formula; symmetry; system; theory; remark; calculated band gap [eV]
RbAcS2; #194; -; EV93; -; 3.3
Ba2OsBiO6; #148; -; HSE; not the ground state; 2.2
MnWF6; #148; -; HSE12s; doubtful; 2.4
Ti3Pt2NiGa3; P-62m; -; HSE; -; 0.0
Mg3PCl3; #6; -; HSE; -; 2.8
AgInAu2Sn2; R3m; -; HSEsol; -; 0.0
SrMnSn; P4/nmm; -; HISS; -; 0.2
In3Ga2P2Sb3; #160; uniaxial strain ε = +1% along [0001]; B3PW91; doubtful: the run may have ended in a false, metastable or unconverged electronic or spin state; 0.4
calcium zirconium hexafluoride; #225; using the CaTiF6 cell parameters; HSE; -; 9.7
AsOF; #33; +3% axial strain along [001] at fixed cross-section; r2SCAN50; -; 8.3
InGa2P2As; #8; using the InGa2P2Sb cell parameters; LAK; -; 1.2
La7In; #225; uniaxial strain ε = +1.5% along [110]; MS0; -; 0.0